Calculated properties

[HSE06] Ba2S3 (#109): calculated direct gap Eg^dir = 2.61 eV
[HSE06] SrThO3 (#62): calculated direct gap Eg^dir = 5.49 eV
[PBE] tetragonal ZrOS (P4/nmm): calculated direct gap Eg^dir = 0.79 eV
[HSEsol] SrIF (#129): calculated direct gap Eg^dir = 5.46 eV, calculated SOC-corrected band gap = 5.09 eV, mass density = 4.90 g/cm3, formation energy with respect to competing phases = -40 meV per atom
[HSE06] TlRe3Te4Cl2 (#2): calculated direct gap Eg^dir = 1.70 eV
[r2SCAN+U] Ba3Ga2GeO8 (#11), no spin: calculated direct gap Eg^dir = 2.25 eV
[HSE06] Cs4Sn3Br12 (R-3m): calculated direct gap Eg^dir = 0.79 eV
[HSE06] TlAuI2 (C2/m): calculated direct gap Eg^dir = 4.05 eV, mass density = 4.88 g/cm3, formation energy with respect to competing phases = 31 meV per atom
[r2SCAN+U+rVV10] BaVCl3 (#11): calculated direct gap Eg^dir = 1.59 eV
[r2SCAN] SrGe(BO3)2 (#148): calculated direct gap Eg^dir = 5.67 eV
[HSE06] Mg2RhH5 (P4/nmm): calculated direct gap Eg^dir = 2.52 eV
[HSE06] TlSiTe2 (#14): calculated direct gap Eg^dir = 1.60 eV